{"formula": "monoclinic KCu₂MnCl₆", "sg": "C2/c, No. 15", "xc": "r2SCAN+U+rVV10", "EFG Vzz (K) [×10²¹ V/m²]": -1.21, "η of the EFG at K": 0.98, "K quadrupolar coupling constant CQ (absolute value) [MHz]": 1.77, "highest K NQR frequency [MHz]": 1.01, "EFG Vzz (Cu) [×10²¹ V/m²]": -5.86, "η of the EFG at Cu": 0.76}
{"formula": "orthorhombic ZrNi₅B₂", "sg": "Immm, No. 71", "xc": "r²SCAN", "EFG Vzz (Zr) [×10²¹ V/m²]": -4.23, "η of the EFG at Zr": 0.65, "Zr quadrupolar coupling constant CQ (absolute value) [MHz]": 18.0, "highest Zr NQR frequency [MHz]": 5.05, "EFG Vzz (B) [×10²¹ V/m²]": 0.52, "η of the EFG at B": 0.23}